First-principles data

Crystal & Space group & Functional & Mean net atomic charge of La from Bader analysis [e] & Mean net atomic charge of Pt from Bader analysis [e] & Mean net atomic charge of Cl from Bader analysis [e] \\
\hline
La6PtCl11 & No. 12 & r2SCAN+rVV10 & 1.82 & -2.46 & -0.77 \\